DFT results

Within optB88-vdW, 24R-SiC (under biaxial strain of -1.5% in the (0001) plane) is found to have a calculated E<sub>g</sub>^dir of 2.957 eV. As measured, unstrained SiC (cubic, F-43m) has a smallest direct gap of 6.0 eV (300 K).